Simulation summary

OsRuTe2Se2 in C2
functional: AM05
remark: doubtful: it includes the strain energy of another functional's geometry
energy of mixing from OsTeSe and RuTeSe in the P2/m structure: -0.837 meV/atom